Calculated properties

## HfRhSi (Pnma), r2SCAN structure, axes b < a < c
LAK + Boltzmann transport with a constant relaxation time results
remark: the same calculation in r2SCAN missed its lab check on Hall coefficients for a constant mean free path; a component's sign depends on the scattering that is assumed
ordinary weak-field Hall coefficient at 295 K (negative if electron-like) (field along a): -0.046 ×10⁻¹⁰ m³/C
ordinary weak-field Hall coefficient at 295 K (negative if electron-like) (field along b): 2.55 ×10⁻¹⁰ m³/C
ordinary weak-field Hall coefficient at 295 K (negative if electron-like) (field along c): 1.28 ×10⁻¹⁰ m³/C
ordinary weak-field Hall coefficient at 295 K (negative if electron-like) (averaged over directions): 1.26 ×10⁻¹⁰ m³/C

## Cu₂O(100) with 5.6 bridging OH/nm² (model of native copper oxide), tetrakis(dimethylamido)hafnium adsorbed on a full inhibitor layer of aniline (bound by aniline + OH* → C6H6N* + H2O; 4.2 per nm²), 1.43 nm² of surface per supercell
r2SCAN+rVV10 results
remark: not checked against measurements
molecular adsorption energy (negative if bound): -0.75 eV

## bond-breaking step CH₃CH₂OH* → CH₃CHOH* + H* on fluorine-precovered iridium (111), 11.6 F nm⁻², slab area 1.03 × 10⁻¹⁴ cm² per cell
rev-vdW-DF2 results
remark: this method missed its lab check on clean surfaces' barriers
activation barrier from the adsorbed reactant: 0.71 eV
reverse activation barrier from the separately adsorbed products: 0.78 eV
energy of the transition state less that on the clean surface, both relative to the gas: -1.32 eV

## gaseous InH(OMe)2⁺, doublet, rearranged, cation of: hydridodimethoxoindium
ωB97X-D3(BJ) results
zero-point energy: 2.397 eV

## clean Pt(111) surface, one impact of a neutral 6.8 eV Xe atom, incident axis tilted 45° from the surface normal, two top-layer Pt atoms 1.72 and 1.99 Å off axis, slab T = 0 K, at the time step of largest force on the projectile
r²SCAN results
remark: not checked against measurements; one trajectory, not a mean
potential energy (relative to the slab at rest and the projectile far away): 2.13 eV

## (101)-oriented α-cristobalite SiO₂ with a single-silanol surface concentration of 4.9 × 10¹⁴ cm⁻², C atom (in C7H9O2Si; bonded to 2 C and Si) of the adsorbed product of the step O-SiPh(OMe)2* + H2O → O-SiPh(OH)(OMe)* + MeOH (earlier: SiPh(OMe)3 binds at O-H and loses OMe as MeOH), coverage 0.61 × 10¹⁴ cm⁻²
PBEsol ΔSCF on r2SCAN+rVV10 geometries results
remark: its lab check passed, but had no case like this; the product may have lower forms
core-level C 1s binding energy (from the vacuum level of the adsorbate-free surface, calibrated to one measured line): 289.86 eV

## slab model of the monoclinic ZrO₂ (1̄01) surface (P21/c, free-standing, 8 cation layers), 3 substitutional (NH)_O per 35 Å² of each surface
LDA on r2SCAN+rVV10 geometries results
remark: not checked against measurements
surface energy (mean of both faces, relative to the crystal and free NH3 and H2O at 0 K): 2.78 J/m²
energy relative to the bulk monoclinic (P21/c) phase and free NH3 and H2O at 0 K: 768.2 meV per cation
energy change from the bare film (per O replaced by NH, taking up NH3 and giving off H2O, negative if favorable): 0.932 eV

## gas-phase reaction Ni(dmamp)2 + H2O → Ni(OH)(dmamp) + Hdmamp, dmamp: 1-dimethylamino-2-methyl-2-propoxo
transition-state theory on PBE0-D3(BJ) results
remark: not checked against measurements; the saddle lies below the separated products; a ground state's spin is unsure; the products need a change of spin; the barrier from the reactants' complex may be much higher
log10 of the rate per molecule in s⁻¹ under 100 Pa of the co-reactant (200 °C): -0.4
log10 of the rate per molecule in s⁻¹ under 100 Pa of the co-reactant (300 °C): 0.1
log10 of the rate per molecule in s⁻¹ under 100 Pa of the co-reactant (400 °C): 0.5

## InGaZnO₄ in a low-density amorphous state at 4.75 g/cm³, O atom (bonded to 3 Ga at 1.85 to 1.93 Å), quenched sample no. 2, free of defects
LAK on r2SCAN geometries results
remark: such values missed their lab check; a learned potential made the glass
quadrupole coupling C_Q of ¹⁷O: 4.94 MHz

## gas-phase reaction TaI4 → TaI3 + I
ωB97M(2)//PBE0-D3(BJ) results
remark: not checked against measurements
reaction enthalpy at 298 K: 308.2 kJ/mol

## OH-terminated a-MoO₃ (4.1 OH/nm²) as a model for molybdenum native oxide, reaction O-H* + MoO2Cl2 → O-MoO2Cl* + HCl at a full inhibitor layer of aniline (bound by aniline + OH* → C6H6N* + H2O; 2.7 per nm²), less one molecule per cell,, 1.46 nm² of surface per supercell
optB88-vdW//r2SCAN+rVV10 results
remark: not checked against measurements; a structure isn't fully relaxed; one patch of a glass that a learned potential made
reaction energy (from the separated reactants to the adsorbed products): -0.69 eV

## a-In–Ga–Zn–O with cation ratio In:Ga:Zn = 1:3:6, O atom (bonded to 1 Ga and 2 Zn; 2.80 Å from the defect) at an O vacancy (charge +2; the missing O was bonded to 1 Ga and 3 Zn; nearest metals Zn at 1.9 Å, Zn at 2.4 Å, Ga at 2.8 Å, Zn at 3.0 Å and Zn at 3.1 Å)
r²SCAN results
remark: such values missed their lab check; a learned potential made the glass
quadrupole coupling C_Q of ¹⁷O: 4.35 MHz
field-gradient asymmetry η: 0.63

## SiMe3(NHSiMe3) adsorbed on Ru(0001), with a quarter layer of O in hcp hollows (2×2), molecular adsorption, coverage 0.99 nm⁻²
r2SCAN+rVV10 results
deformation energy of the surface: 0.04 eV
deformation energy of the adsorbate: 0.19 eV
interaction energy of the deformed adsorbate and surface: -1.61 eV
nonlocal dispersion term of the adsorption energy: -0.81 eV

## Rh(PF3)2 adsorbed on Rh(111)
r2SCAN+rVV10//rev-vdW-DF2 results
remark: the same calculation in rev-vdW-DF2 missed its lab check; the slab's lower magnetic state isn't used
formation energy (against Rh(s), HF(g), PH3(g) and H2(g)): -5.46 eV

## TiAl₂ (Cmmm), off-center substitutional Cl at the Al site, the Al 2d position (a < b)
r²SCAN results
remark: not checked against measurements
formation energy relative to that of Cl's most stable site (extreme Al-rich limit, where a native defect costs no energy): 1.76 eV
formation energy relative to that of Cl's most stable site (extreme Ti-rich limit, where a native defect costs no energy): 0.01 eV
formation energy relative to that of Cl's most stable site (chemical potentials midway between their two extremes): 0.60 eV

## oxygen vacancy in amorphous mixed In–Ga oxide, metal ratio In:Ga = 2:1, EF at the CBM, referenced to ½O₂
DD-PBE0 results
remark: a learned potential made the glass; not checked against measurements; some of its traps are shallow in r2SCAN, and may ionise in a larger cell
standard deviation over sites of the formation energy (charge 0): 0.46 eV

## monoclinic HfO2 (P21/c), Au on Hf's site, net spin 0 μB at charge -3 and 1 μB at charge -4
r²SCAN results
remark: it has rearranged away from the named sites; one charge is never the lowest (negative U); from an extrapolated curve; such barriers missed their lab check, and real ones can be far lower
Marcus capture barrier (electron capture at charge -3): 0.40 eV

## dissociation of adsorbed AlCl₄ into adsorbed AlCl₃ and Cl on the Al/Co-terminated CoAl(110) surface
harmonic transition-state theory on r2SCAN+rVV10//rev-vdW-DF2 results
remark: the same calculation in rev-vdW-DF2 missed its lab check on barriers; a bond is so stretched that an adsorbate may be little more than its pieces; the barrier may be too low, as DFT didn't follow the whole path; the slab's lower magnetic state isn't used
log10 of the forward rate constant in s⁻¹ (200 °C): 10.0
log10 of the forward rate constant in s⁻¹ (300 °C): 10.4
log10 of the forward rate constant in s⁻¹ (400 °C): 10.7

## the reaction SiH3N(C(CH3)(NCH(CH3)2))(CH(CH3)2)* → SiH2N(C(CH3)(NCH(CH3)2))(CH(CH3)2)* + H* on Ni/Si-terminated NiSi(111)
rev-vdW-DF2 results
remark: this method missed its lab check
activation barrier from the adsorbed reactant: 0.21 eV
energy of the transition state relative to the gas-phase reactant: -1.15 eV

## the aqueous oxidation of the Ge-Si bond of Ge(OSiH3)(SiH3)2-SiH3 (a cluster model of SiGe under its native oxide) by peracetic acid, 3 further explicit waters, etchant at 1 mol/L, multistep oxidation
PBE0-D3(BJ)/SMD//B3LYP-D4 results
remark: this method missed its lab check
Gibbs energy of the reactant complex relative to the separated reactants (25 °C): 18.6 kJ/mol
Gibbs energy of the first transition state relative to the separated reactants (Si-O forms and H transfer, 25 °C): 78.4 kJ/mol
Gibbs energy of the intermediate relative to the separated reactants (with the bond whole, 25 °C): 66.3 kJ/mol
Gibbs energy of the second transition state relative to the separated reactants (Ge-O forms, Ge-Si breaks, O-O breaks and H transfer, 25 °C): 71.9 kJ/mol
Gibbs energy of the product complex relative to the separated reactants (25 °C): -401.8 kJ/mol

## amorphous Ga-Zn oxide (Ga:Zn = 5:1), Ga atom (neighbours O at 1.82, 1.87, 1.92 and 1.98 Å; nearest metal Ga at 2.84 Å; 1.67 Å from the defect) at an O vacancy (charge +1; the missing O was bonded to 3 Ga; nearest metals Ga at 1.7 Å, Ga at 1.7 Å, Ga at 1.9 Å, Ga at 3.2 Å and Zn at 3.3 Å)
r²SCAN results
remark: not checked against measurements; a learned potential made the glass; this method's Ga and In couplings were 30 to 70% too small in two measured radicals; the isotropic part lacks core polarization; this form is never the stable one in HSE06
isotropic ⁶⁹Ga hyperfine coupling: 602 MHz
principal ⁶⁹Ga hyperfine value (smallest in size): 575 MHz
principal ⁶⁹Ga hyperfine value (middle in size): 577 MHz
principal ⁶⁹Ga hyperfine value (largest in size): 654 MHz

## the reaction RuO4* → RuO3* + O* on Al-terminated RuAl(100) precovered with 6.5 CH3 per nm², 1.07 nm² cell
RPBE//rev-vdW-DF2 results
remark: the barrier may be too high, as the path starts above the reactants' lowest state; the saddle has no imaginary mode on a rigid slab; the layer rearranges into a higher form than its reference, and a lower one may exist
energy of the transition state relative to the gas-phase reactant: -2.44 eV
energy of the transition state less that on the clean surface, both relative to the gas: 3.07 eV

## Sc-substituted AlN in the rocksalt structure (Sc cation-site fraction 41.7%), 0 GPa, Al₂₈Sc₂₀N₄₈ quasirandom supercell, single configuration
GGA-PBEsol results
remark: the same calculation in HSE06 missed its lab check
theoretical band gap (counting any defect levels): 0.97 eV

## B19 MoIr (Pmma), r2SCAN structure, axes b < a < c
HSE results
mean Fermi velocity: 7.84 ×10⁵ m/s